Calculations on Al2NbTi(101) surface (I4/mmm, No. 139) with PBEsol yield a surface energy γ of 2.28 J m⁻².